Simulation summary

Crystal & Space group & Functional & Minimum distance from Bi to any other atom [Å] \\
\hline
Ag3BiSe4 & Pc & DFT-r2SCAN & 2.710 \\
In$_{4}$Bi & C2/m, monoclinic & DFT-PBEsol & 3.310 \\
low-temperature monoclinic barium bismuthate & P2$_{1}$/c, monoclinic & DFT-PBEsol & 2.139 \\